Calculated properties

Compound & Symmetry & System & Functional & Remark & Result \\
\hline
trigonal Cd$_{3}$Zn$_{3}$S$_{5}$Se & P3m1, #156 & - & GGA-PBEsol & - & formation energy from the elements -0.7 eV per atom \\
cubic V$_{6}$SnGe & Pm-3, #200 & +3% (001) biaxial strain & SevenNet-0 (machine-learned potential) & - & V/N 15 Å^3/atom \\
tetragonal CdZn$_{4}$Te$_{5}$ & I-4m2, #119 & - & GGA-PBEsol & - & formation energy from the elements -0.4 eV per atom \\
monoclinic In$_{2}$Ga$_{2}$NAs$_{3}$ & Pm, #6 & +0.5% (100) biaxial strain & LDA & - & energy relative to the unstrained structure 0.505 meV per atom; mean biaxial stress (tension positive) 0.753 GPa \\
trigonal Mg$_{3}$Cd$_{5}$ & P3m1, #156 & under uniaxial strain of +3% in the [1-100] direction, other dimensions fixed & GGA-PBEsol & - & average distance from each atom to its closest neighbor 3.045 Å; shortest center-to-vertex distance in the Cd coordination polyhedron 3.038 Å; longest Cd bond length in the first coordination shell 3.215 Å \\
Ca$_{2}$ZnCl$_{6}$ & - & sheet & HSE06@PBE & - & calculated energy band gap 5.7 eV \\
monoclinic FeZnAsCl & Cm, #8 & +2.4% (001) biaxial strain & PBE+D3(BJ) & doubtful & DOS within ~0.4 eV of E$_{F}$ 0.733 states/eV per atom \\
rhombohedral In$_{3}$B$_{2}$N$_{5}$ & R3m, #160 & - & GGA-PBE & - & V/N 12 Å^3/atom \\
rock salt caesium iodide & - & +2% (111) biaxial strain & GGA-PBEsol & - & energy relative to the unstrained structure 1.301 meV per atom; mean biaxial stress (tension positive) 0.189 GPa \\
Cs4LiAgV2O8 & Cm & -1.5% uniaxial strain along [100] & MACE-MPA-0 (machine-learned potential) & - & V/N 21 Å^3/atom \\
orthorhombic ZrHf$_{2}$O$_{6}$ & C222, #21 & - & GGA-PBE & - & V/N 25 Å^3/atom \\
rhombohedral Ga$_{5}$AlN$_{6}$ & R3, #146 & under uniaxial strain of +1.6% in the [0001] direction, other dimensions fixed & GGA-PBE & - & m$_{h}$* (harmonic average over directions) 0.458 m_e; energy relative to the unstrained structure 3.179 meV per atom; uniaxial stress σ (positive in tension) 5.624 GPa \\
trigonal InGaP$_{2}$ & P3m1, #156 & +1.6% biaxial strain in (0001), no Poisson relaxation & MACE-MPA-0 (machine-learned potential) & - & energy relative to the unstrained structure 6.002 meV per atom; mean biaxial stress (tension positive) 2.429 GPa \\
orthorhombic YInAlN$_{3}$ & Imm2, #44 & external pressure of 16 GPa & HSE06@PBE & - & calculated energy band gap 2.9 eV \\
rhombohedral Al$_{4}$Hf$_{2}$C$_{5}$ & R-3m, #166 & - & r2SCAN+SOC & - & DOS within ~0.4 eV of E$_{F}$ 0.132 states/eV per atom \\
anti-NiAs-type niobium(III) nitride & - & - & GGA-PBE & - & DOS within ~0.2 eV of E$_{F}$ 0.315 states/eV per atom \\